First-principles data

Sn2SiTe6 [P1] | r2SCAN+rVV10 | volumetric mass density 5.92 g/cm3 | formation energy with respect to competing phases 32 meV/atom | cohesive energy (E_coh) 3.11 eV per atom | D(E_F) 0.25 per eV per atom
TiW2O7 [P-1] | r2SCAN+U+rVV10 | volumetric mass density 7.84 g/cm3 | formation energy with respect to competing phases 41 meV/atom
Mg2Sc2Se5 [C2/m] | r2SCAN+rVV10 | volumetric mass density 4.37 g/cm3 | formation energy with respect to competing phases 10 meV/atom | cohesive energy (E_coh) 4.58 eV per atom
GaSi3N5 [P6_3/mmc] | DFT-r2SCAN | volumetric mass density 3.61 g/cm3 | formation energy with respect to competing phases 331 meV/atom | cohesive energy (E_coh) 5.34 eV per atom
NaCoH4 [P4/mmm] | DFT-r2SCAN | volumetric mass density 2.97 g/cm3 | formation energy with respect to competing phases 151 meV/atom | cohesive energy (E_coh) 2.55 eV per atom
Y2RuO7 [P-1] | r2SCAN+rVV10 | volumetric mass density 4.56 g/cm3 | formation energy with respect to competing phases 187 meV/atom | cohesive energy (E_coh) 5.77 eV per atom
CaNiScO4 [Pc] | r2SCAN+U | volumetric mass density 4.54 g/cm3 | formation energy with respect to competing phases 45 meV/atom
Sr2MnOS3 [P1] | DFT-r2SCAN | volumetric mass density 3.54 g/cm3 | formation energy with respect to competing phases 56 meV/atom
MoS3 [Cm] | r2SCAN+rVV10 | volumetric mass density 3.49 g/cm3 | formation energy with respect to competing phases 31 meV/atom | cohesive energy (E_coh) 4.52 eV per atom
Ba2Sr2BeO5 [P-1] | DFT-r2SCAN | volumetric mass density 5.48 g/cm3 | formation energy with respect to competing phases 47 meV/atom | cohesive energy (E_coh) 5.44 eV per atom
SrRu2SiBi2 [P4mm] | DFT-r2SCAN | volumetric mass density 8.12 g/cm3 | formation energy with respect to competing phases 312 meV/atom | cohesive energy (E_coh) 4.20 eV per atom | D(E_F) 0.53 per eV per atom
CuMgGe3N5 [P2_1] | DFT-r2SCAN | volumetric mass density 5.48 g/cm3 | formation energy with respect to competing phases 68 meV/atom | cohesive energy (E_coh) 4.42 eV per atom
Cr5C2Se [P-1] | DFT-r2SCAN | volumetric mass density 6.11 g/cm3 | formation energy with respect to competing phases 164 meV/atom | cohesive energy (E_coh) 4.42 eV per atom | D(E_F) 0.49 per eV per atom
CoWO4(CO2) [Pc] | r2SCAN+U+rVV10 | volumetric mass density 5.51 g/cm3 | formation energy with respect to competing phases 57 meV/atom
Ca3Cu4O7 [Cmmm] | r2SCAN+U | volumetric mass density 4.91 g/cm3 | formation energy with respect to competing phases 25 meV/atom
MnAs2 [Pnnm] | DFT-PBEsol | volumetric mass density 7.40 g/cm3 | formation energy with respect to competing phases -24 meV/atom | D(E_F) 0.38 per eV per atom